Computed values

| compound | system | theory | remark | E_coads (both molecules before reaction, negative when bound) [eV] | E_rxn (non-interacting products minus non-interacting reactants) [eV] | ΔE_rxn from isolated reactants to adsorbed products (before desorption) [eV] | E_des of the gaseous product [eV] |
|---|---|---|---|---|---|---|---|
| Ge(110):H (1 H per top Ge) | etch step (*Ge)(*GeH)2GeF + HF(g) + HF(g) → (*GeH)2GeF2 + *GeH + HF(g) (HF breaking the Ge-Ge back bond, with a second HF as the proton's relay), computational cell spanning 1.36 nm² in the surface plane | HSE06-D3(BJ)//r2SCAN+rVV10 with a ωB97M-V cluster correction | not checked against measurements | -0.83 | -0.02 | -0.37 | 0.35 |